Calculated properties

r2SCAN+rVV10 run on a single Si adatom on monolayer WSe2 finished: distance to the closest Se atom at the transition state for the easiest surface hop = 2.47 Å, height above the topmost atom of the clean surface at the saddle point of the lowest-barrier hop = 1.90 Å, Bader charge at the saddle point of the lowest-barrier hop = 0.44 e, Hirshfeld spin moment (absolute value) of the diffusing adatom at the top of the lowest hopping barrier = 0.20 Bohr magnetons
r2SCAN+rVV10 run on single Mn adatom on one-layer MoSe2 finished: distance to the closest Se atom at the transition state for the easiest surface hop = 2.66 Å, height above the topmost atom of the clean surface at the saddle point of the lowest-barrier hop = 2.09 Å, Bader charge at the saddle point of the lowest-barrier hop = 0.59 e, Hirshfeld spin moment (absolute value) of the diffusing adatom at the top of the lowest hopping barrier = 5.33 Bohr magnetons